Computed values

Within rev-vdW-DF2//r2SCAN+rVV10, the reaction [C2F3O2]* + Mo(CO)6 → [C2F3O2]Mo(CO)5* + CO at a full inhibitor layer of CF3COOH (bound by CF3COOH → C2O2F3* + ½ H2; 5.6 per nm²) on bare TiN(100) (1.78 nm² cell) (remark: not checked against measurements; from a constrained structure, not a true saddle) is found to have an E$_{TS}$ − E(separated reactants) of 7.01 eV and a barrier height measured from the adsorbed state of 7.26 eV.
Within ωB97M-V//r2SCAN+rVV10, the reaction O-[C3H9Si]* + Si(OH)(OtBu)3 → O-Si(OtBu)3* + [C3H9Si]OH (Si(OH)(OtBu)3 = tris(tert-butoxy)(hydroxy)silane) at a full inhibitor layer of (dimethylamino)trimethylsilane (bound by SiMe3(NMe2) + H* → SiC3H9* + C2H7N; 0.7 per nm²) on methylated a-SiO$_2$ (SiOCH model) with 2.8 Si-CH$_3$ and 1.4 OH per nm² (cell footprint 1.45 nm²) (remark: not checked against measurements; a higher saddle may lie on the way; from a constrained structure, not a true saddle; one patch of a glass that a learned potential made; the slab may have a lower form) is found to have an E$_{TS}$ − E(separated reactants) of 2.21 eV and a barrier height measured from the adsorbed state of 3.25 eV.
Within optB88-vdW//r2SCAN+rVV10, the reaction Hf(MeCp)2Me2 → C14H19Hf* + H* (by C-H scission; Hf(MeCp)2Me2 = dimethylbis(methylcyclopentadienyl)hafnium) at a full inhibitor layer of acetylacetone (enol) (bound by Hacac → C5H7O2* + ½ H2; 2.7 per nm²), less one molecule per cell, on bare (110) face of tungsten (cell footprint 1.48 nm²) (remark: not checked against measurements) is found to have an E$_{TS}$ − E(separated reactants) of -0.41 eV, a barrier height measured from the adsorbed state of 0.80 eV, a ΔE$_{TS}$ = E$_{TS}$(with inhibitor) − E$_{TS}$(without inhibitor), best site on each surface of 1.25 eV and an adsorbed-product state energy with respect to the isolated reactants of -1.51 eV.
The reaction MoO2Cl2 → MoOCl2* + O* at a full inhibitor layer of butylphosphonic acid (bound by BuPO3H2 → PC4H10O3* + ½ H2; 5.4 per nm²), less one molecule per cell, on bare (0001) face of cobalt (cell footprint 1.47 nm²) was studied in r2SCAN+rVV10 (remark: not checked against measurements; from a constrained structure, not a true saddle; the inhibitors move aside, over an unknown barrier; the top may be a constrained point on the way into the layer), where its E$_{TS}$ − E(separated reactants) equals -0.09 eV and its ΔE$_{TS}$ = E$_{TS}$(with inhibitor) − E$_{TS}$(without inhibitor), best site on each surface equals 1.92 eV.
Within rev-vdW-DF2//r2SCAN+rVV10, the reaction Ru(tmm)(CO)3 → Ru(tmm)(CO)2* + CO (Ru(tmm)(CO)3 = tricarbonyl(trimethylenemethane)ruthenium) at a full inhibitor layer of aniline (bound by aniline → aniline*; 0.9 per nm²) on F-terminated amorphous Al$_2$O$_3$ (7.2 F nm⁻²) (cell footprint 1.11 nm²) (remark: not checked against measurements; an unconfirmed saddle; one patch of a glass that a learned potential made; the slab has a lower form) is found to have an E$_{TS}$ − E(separated reactants) of 1.24 eV, a barrier height measured from the adsorbed state of 1.79 eV and a ΔE$_{TS}$ = E$_{TS}$(with inhibitor) − E$_{TS}$(without inhibitor), best site on each surface of 0.55 eV.
The reaction [C4H9S]* + TiI4 → I* + [C4H9S]TiI3 at a full inhibitor layer of butanethiol (bound by BuSH → C4H9S* + ½ H2; 5.7 per nm²), less one molecule per cell, on bare (0001) face of ruthenium (cell footprint 1.57 nm²) was studied in optB88-vdW//r2SCAN+rVV10 (remark: not checked against measurements; from a constrained structure, not a true saddle; the products lie above the transition state; the top may be a constrained point on the way into the layer), where its E$_{TS}$ − E(separated reactants) equals -0.04 eV.
The reaction Ge-H* + MoOCl4 → Ge-Cl* + MoHOCl3 on Si0.5Ge0.5(100)-(2×1), with one H on each dimer atom (1.22 nm² cell) was studied in rev-vdW-DF2//r2SCAN+rVV10 (remark: r2SCAN+rVV10 missed its lab check on barriers; one random arrangement of the alloy), where its E$_{TS}$ − E(separated reactants) equals -0.07 eV.
Within rev-vdW-DF2//r2SCAN+rVV10, the reaction Mo(PhEt)2 → C16H19Mo* + H* (by C-H scission; Mo(PhEt)2 = bis(ethylbenzene)molybdenum) on bare (111) face of copper (cell footprint 1.48 nm²) (remark: r2SCAN+rVV10 missed its lab check on barriers; a structure isn't fully relaxed; the path was followed in a higher electronic state; the saddle may be that of another motion) is found to have an E$_{TS}$ − E(separated reactants) of 0.28 eV.
The reaction Mo(PhEt)2 → Mo(PhEt)* + PhEt (Mo(PhEt)2 = bis(ethylbenzene)molybdenum) on NH$_2$/NH$_3$-terminated AlN(0001), with NH$_2$ on 3/4 and NH$_3$ on 1/4 of the topmost Al atoms (cell footprint 1.00 nm²) was studied in optB88-vdW//r2SCAN+rVV10 (remark: r2SCAN+rVV10 missed its lab check on barriers; a higher saddle may lie on the way; a lower path may exist; a structure isn't fully relaxed; an unconfirmed saddle; the polar slab has an unscreened field), where its E$_{TS}$ − E(separated reactants) equals 0.81 eV.
The reaction Ru(tmm)(CO)3 → RuC6H6O2* + CO* (Ru(tmm)(CO)3 = tricarbonyl(trimethylenemethane)ruthenium) at a full inhibitor layer of butanethiol (bound by BuSH → C4H9S* + ½ H2; 5.0 per nm²) on 0.50 ML O/Mo(110) in the (2×1) phase (3-fold hollow sites) (cell footprint 1.82 nm²) was studied in rev-vdW-DF2//r2SCAN+rVV10 (remark: not checked against measurements; a structure isn't fully relaxed; from a constrained structure, not a true saddle), where its E$_{TS}$ − E(separated reactants) equals 3.56 eV, its barrier height measured from the adsorbed state equals 4.04 eV and its ΔE$_{TS}$ = E$_{TS}$(with inhibitor) − E$_{TS}$(without inhibitor), best site on each surface equals 3.78 eV.
The reaction C2H5O* + H2 → EtOH + H* at a full inhibitor layer of ethanol (bound by EtOH + OH* → C2H5O* + H2O; 5.7 per nm²) on OH-terminated wz-CoO(0001), 5.7 bridge-bonded OH per nm², a model for cobalt's native oxide (cell footprint 1.40 nm²) was studied in r2SCAN+rVV10 (remark: this method missed its lab check on layers' densities and losses; the reference surface relaxed to a lower form), where its E$_{TS}$ − E(separated reactants) equals 0.54 eV, its adsorbed-product state energy with respect to the isolated reactants equals 0.26 eV, its reaction energy from the separated reactants to the separated products equals 1.23 eV, its reaction energy from the separated reactants to the separated products, with the surface annealed equals 1.10 eV and its by-product desorption energy equals 0.97 eV.
The reaction Si-H* + MoOCl4 → Si-(MoOCl4·H)* on NH$_2$/H-terminated Si(100)-(2×1) (one of each per dimer, all NH$_2$ on the same side of the dimer row) (cell footprint 1.18 nm²) was studied in r2SCAN+rVV10 (remark: this method missed its lab check on barriers), where its E$_{TS}$ − E(separated reactants) equals -0.47 eV.